Computed values

crystal & case & functional & remark & result \\
\hline
PtCl2(CO) + SiHCl3 → PtH(SiCl3)Cl2(CO) (gas phase, oxidative addition) & - & PBE0-D3(BJ)//ωB97X-D3(BJ) & the same calculation in ωB97M-V missed its lab check on activation energies & singlet TS enthalpy relative to isolated reactants (T = 298 K) -34.6 kJ mol⁻¹ \\
gas-phase protolysis Hf(N(CH3)2)3Cp + HCOOH → Hf(N(CH3)2)3(HCOO) + CpH & - & PBE0-D3(BJ)//ωB97X-D3(BJ) & the same calculation in ωB97M-V missed its lab check on activation energies; part of the path wasn't followed, so the barrier may be higher & singlet TS enthalpy relative to isolated reactants (T = 298 K) 38.8 kJ mol⁻¹ \\
protonolysis reaction RuF5(g) + CH3OH(g) → Ru(CH3O)F4(g) + HF(g) & - & CCSD(T)//ωB97X-D3(BJ) & the same calculation in ωB97M-V missed its lab check on activation energies; the saddle lies below the separated products; its basis overbinds saddles with such heavy atoms, so the barrier is probably too low & ΔH‡ for the quartet channel at T = 298 K referenced to the isolated reactants -99.1 kJ mol⁻¹ \\
ligand-exchange pathway from PtCl2(CO)2 + SiF4 to PtClF(CO)2 + SiClF3 in the gas phase & - & CCSD(T)//ωB97X-D3(BJ) & not checked against measurements; its basis overbinds saddles with such heavy atoms, so the barrier is probably too low & singlet TS enthalpy relative to isolated reactants (T = 298 K) 145.3 kJ mol⁻¹ \\
gas-phase protolysis Ni(EtCp)2 + N2H4 → Ni(NH2NH)(EtCp) + EtCpH & EtCpH: 1-ethylcyclopentadiene & PW6B95-D3(BJ)//ωB97X-D3(BJ) & the same calculation in ωB97M-V missed its lab check on activation energies & TS enthalpy relative to isolated reactants (triplet surface, T = 298 K) 129.2 kJ mol⁻¹ \\
gas-phase oxidative addition Ru(PhEt) + H2S → RuH(PhEt)(SH) & PhEt: ethylbenzene & r²SCAN-D4//ωB97X-D3(BJ) (ωB97X-V for some structures) & the same calculation in ωB97M-V missed its lab check on activation energies & TS enthalpy relative to isolated reactants (triplet surface, T = 298 K) -105.1 kJ mol⁻¹ \\
gas-phase protolysis TaH3Cp2 + N2H4 → TaH3(NH2NH)Cp + CpH & - & r²SCAN-D4//ωB97X-D3(BJ) & the same calculation in ωB97M-V missed its lab check on activation energies & singlet TS enthalpy relative to isolated reactants (T = 298 K) 107.5 kJ mol⁻¹ \\
protonolysis reaction TaH2Cl3(g) + H2(g) → TaH3Cl2(g) + HCl(g) & - & r²SCAN-D4//ωB97X-D3(BJ) & the same calculation in ωB97M-V missed its lab check on activation energies; the saddle lies below the separated products & singlet TS enthalpy relative to isolated reactants (T = 298 K) 137.0 kJ mol⁻¹ \\
vapor-phase abstraction reaction of SiH2Cl2 with bromine atoms producing SiHCl2 and HBr & - & CCSD(T)//ωB97X-D3(BJ) & the same calculation in ωB97M-V missed its lab check on activation energies; the saddle lies below the separated products; its basis overbinds saddles with such heavy atoms, so the barrier is probably too low & activation enthalpy at 298 K relative to the separated reactants on the doublet surface 18.9 kJ mol⁻¹ \\
the gas-phase ligand exchange NbF5 + BBr3 → NbBrF4 + BBr2F & - & r²SCAN-D4//ωB97X-D3(BJ) & not checked against measurements & singlet TS enthalpy relative to isolated reactants (T = 298 K) -0.6 kJ mol⁻¹ \\
protonolysis reaction MoOCl2I2(g) + HI(g) → MoOClI3(g) + HCl(g) & - & ωB97M-V//ωB97X-D3(BJ) & this method missed its lab check on activation energies & singlet TS enthalpy relative to isolated reactants (T = 298 K) 46.0 kJ mol⁻¹ \\
vapor-phase protonolysis of Ta(N(CH3)2)5 with N2H4, yielding Ta(N(CH3)2)4(NH2NH) + HN(CH3)2 & - & r²SCAN-D4//ωB97X-D3(BJ) & the same calculation in ωB97M-V missed its lab check on activation energies & singlet TS enthalpy relative to isolated reactants (T = 298 K) 10.9 kJ mol⁻¹ \\
ligand-exchange pathway from SiH(CH3)3 + GeH4 to SiH2(CH3)2 + GeH3CH3 in the gas phase & - & r²SCAN-D4//ωB97X-D3(BJ) & not checked against measurements & singlet TS enthalpy relative to isolated reactants (T = 298 K) 312.5 kJ mol⁻¹ \\
the gas-phase ligand exchange SiH(CH2CH3)2(CH3) + Zn(C2H5)2 → SiH(CH2CH3)3 + Zn(C2H5)(CH3) & - & ωB97M-V//ωB97X-D3(BJ) & not checked against measurements & singlet TS enthalpy relative to isolated reactants (T = 298 K) 177.9 kJ mol⁻¹ \\
gas-phase oxidative addition Pt(CH3)2(cod) + H2S → PtH(CH3)2(cod)(SH) & cod: 1,5-cyclooctadiene & ωB97M-V//ωB97X-D3(BJ) & this method missed its lab check on activation energies; part of the path wasn't followed, so the barrier may be higher & singlet TS enthalpy relative to isolated reactants (T = 298 K) 91.4 kJ mol⁻¹ \\
the gas-phase oxidative addition Rh(C2H4)(acac) + HF → RhH(C2H4)(acac)F & acac: acetylacetonate & ωB97M-V//ωB97X-D3(BJ) & this method missed its lab check on activation energies & singlet TS enthalpy relative to isolated reactants (T = 298 K) 12.6 kJ mol⁻¹ \\